DFT results

## Sc₄CNS₂ (P2/m, monoclinic)
r2SCAN+rVV10 results
bulk elastic modulus: 143 GPa

## Mo₂Nb₃Ti₄ (P-1, triclinic)
r²SCAN results
bulk elastic modulus: 157 GPa

## TlCuTe (P21/m)
r2SCAN+rVV10 results
bulk elastic modulus: 38 GPa

## Ta₇RuZn₈O₂₈ (P1, triclinic)
r²SCAN results
bulk elastic modulus: 132 GPa

## LaAuSb2 (P4/nmm)
r²SCAN results
bulk elastic modulus: 70 GPa

## rock-salt YN (Fm-3m)
r2SCAN+rVV10 results
bulk elastic modulus: 173 GPa

## WMo2O8 (Cmmm)
r2SCAN+rVV10 results
bulk elastic modulus: 237 GPa

## LaAgOSe (P4/nmm)
r2SCAN+rVV10 results
bulk elastic modulus: 78 GPa

## VCd16Sn15As24P8 (P1)
r2SCAN+rVV10 results
bulk elastic modulus: 61 GPa

## Y₄BSe₃ (Cmmm, orthorhombic)
r²SCAN results
bulk elastic modulus: 80 GPa

## TaUO₅ (P222₁, orthorhombic)
r²SCAN results
bulk elastic modulus: 187 GPa

## Ti₃Mn₂O₈ (C2/m, monoclinic)
r2SCAN+U+rVV10 results
bulk elastic modulus: 160 GPa